crystal & space group & case & method & result \\
\hline
cubic YAgCuSn & F-43m & on the lattice of YAgCuPb & HSE06 & theoretical band gap 0.00 eV \\
Mg5Ni3O8 & R-3m & spins up-up-down & PBEsol+SOC & largest spin moment on one atom 1.535 μB; largest orbital moment on one atom, in size 0.136 μB; energy relative to the parallel start 18.66 meV per Ni atom \\